Calculated properties

crystal; space group; system; method; calculated largest Eg near the Fermi energy [eV]; calculated energy of the lowest unoccupied state relative to the highest occupied state [eV]; observed
Ta₂O₅; Cmmm; niobium-on-tantalum substitution, 1 in 8; AM05; 2.021; 2.021; undoped Ta2O5 (phase not stated): band gap = 4.0 eV